Calculated properties

Calculations on RhCl(PF3) adsorbed on Rh(111) precovered with 6.0 O per nm² (1.01 nm² cell) with optB88-vdW//rev-vdW-DF2 (remark: the same calculation in rev-vdW-DF2 missed its lab check on clean surfaces) yield a formation energy relative to Rh(s), HCl(g), HF(g), PH3(g) and H2(g) of -2.60 eV and an adsorption energy relative to that on the clean surface (positive = destabilized) of 0.83 eV.

Calculations on CCN adsorbed on Si-terminated tetragonal MoSi2(112) with r2SCAN+rVV10//rev-vdW-DF2 (remark: the same calculation in rev-vdW-DF2 missed its lab check) yield a formation energy relative to CH4(g), NH3(g) and H2(g) of 3.96 eV.